DFT results

[SevenNet-0 (machine-learned potential)] TaSiC2 (#186), (0001) plane strained biaxially by +1.2% (remark: doubtful: it relaxed to a cell whose proportions differ from the given one's by over 8%): energy relative to the unstrained cell = 1.922 meV/atom, mean in-plane stress, positive in tension = 2.300 GPa
[r2SCAN meta-GGA] orthorhombic LaTaO4, shear strain of +4.5% between the [100] and [010] directions: energy relative to the unstrained cell = 5.000 meV/atom, shear stress = 2.607 GPa
[PET-OMat-S (machine-learned potential)] MgZnF4 (#113), under biaxial strain of +3% in the (001) plane, other dimensions fixed: energy relative to the unstrained cell = 11.85 meV/atom, mean in-plane stress, positive in tension = 4.876 GPa
[DFT (PBEsol)] Li2BiNbO6 (Amm2), -1.5% uniaxial strain along [010]: energy relative to the unstrained cell = 0.876 meV/atom, uniaxial stress, positive in tension = -1.230 GPa
[optB88-vdW] Ni2AgSn (#225), (111) plane strained biaxially by +1.6% (remark: doubtful: it includes the strain energy of another functional's geometry): energy relative to the unstrained cell = -0.469 meV/atom
[DFT (PBEsol)] Ga2Al2SbAs3 (#38), [010] axis strained uniaxially by -0.75%: energy relative to the unstrained cell = 0.433 meV/atom, uniaxial stress, positive in tension = -0.766 GPa
[rigid-ion Morse (force field)] MgZnO2 (#123), [100] axis strained uniaxially by -3%: energy relative to the unstrained cell = 7.615 meV/atom, uniaxial stress, positive in tension = -8.936 GPa
[PET-MAD-S 1.6 (machine-learned potential)] α-quartz SiO2, (0001) plane strained biaxially by +1.2%: energy relative to the unstrained cell = 1.010 meV/atom, mean in-plane stress, positive in tension = 1.059 GPa
[PET-OMAD-S (machine-learned potential)] CdHgZr2S6 (#155), (0001) plane strained biaxially by -0.8%: energy relative to the unstrained cell = 1.199 meV/atom, mean in-plane stress, positive in tension = -1.053 GPa
[r2SCAN meta-GGA] PbSnTe2 (#51), (001) plane strained biaxially by -0.5%: energy relative to the unstrained cell = 0.340 meV/atom, mean in-plane stress, positive in tension = -0.318 GPa
[PET-OMAD-S (machine-learned potential)] MgZn3O4 (Cm), -3% biaxial strain in the (100) plane: energy relative to the unstrained cell = 14.31 meV/atom, mean in-plane stress, positive in tension = -6.493 GPa
[PET-OMat-S (machine-learned potential)] MnP-type FeAs (Pnma), +3.6% shear strain between [001] and [100]: energy relative to the unstrained cell = 6.310 meV/atom, shear stress = 4.168 GPa
[DFT (PBE)] HfZrO4 (P21/m), +1.2% biaxial strain in the (010) plane: energy relative to the unstrained cell = 2.322 meV/atom, mean in-plane stress, positive in tension = 2.806 GPa
[rigid-ion Morse (force field)] GeSi3O8 (#5), (100) plane strained biaxially by -0.8%: energy relative to the unstrained cell = 0.160 meV/atom, mean in-plane stress, positive in tension = -0.226 GPa
[DFT (PBEsol)] NaCuHfSe3 (#62), [001] axis strained uniaxially by +3.6%: energy relative to the unstrained cell = 7.231 meV/atom, uniaxial stress, positive in tension = 2.994 GPa
[PET-OMAD-S (machine-learned potential)] Ba4BiAs (Cmcm), +2.25% biaxial strain in the (100) plane: energy relative to the unstrained cell = 7.437 meV/atom, mean in-plane stress, positive in tension = 1.270 GPa
[PET-MAD-S 1.6 (machine-learned potential)] CdZn6Se3Te4 (#160), (0001) plane strained biaxially by +3%: energy relative to the unstrained cell = 14.29 meV/atom, mean in-plane stress, positive in tension = 2.722 GPa
[CHGNet 0.3.0 (machine-learned potential)] NbTa2O6 (#164), (0001) plane strained biaxially by +1.2%: energy relative to the unstrained cell = 2.089 meV/atom, mean in-plane stress, positive in tension = 2.388 GPa
[DFT (PBE)] TaVO5 (#31), under biaxial strain of +1.6% in the (010) plane, other dimensions fixed: energy relative to the unstrained cell = 7.980 meV/atom, mean in-plane stress, positive in tension = 5.718 GPa
[r2SCAN meta-GGA] AuAg2Cu2In7 (#3), (001) plane strained biaxially by -1% (remark: doubtful): energy relative to the unstrained cell = 1.453 meV/atom
[rigid-ion Morse (force field)] SrZrO3 (#62), ε = -3% along [010], all other strain components zero: energy relative to the unstrained cell = 13.45 meV/atom, uniaxial stress, positive in tension = -10.67 GPa
[PET-OMAD-S+D3(BJ) (machine-learned potential)] Sn5MgO6 (#99), (001) plane strained biaxially by +1.5%: energy relative to the unstrained cell = 3.931 meV/atom, mean in-plane stress, positive in tension = 2.497 GPa
[PET-OMAD-S (machine-learned potential)] Ti2PtPdSi2 (#31), (100) plane strained biaxially by +3%: energy relative to the unstrained cell = 18.05 meV/atom, mean in-plane stress, positive in tension = 6.707 GPa
[PET-OMAD-S (machine-learned potential)] Li2HfO3 (C2/m), +3% biaxial strain in the (001) plane, other dimensions held: energy relative to the unstrained cell = 18.62 meV/atom, mean in-plane stress, positive in tension = 8.737 GPa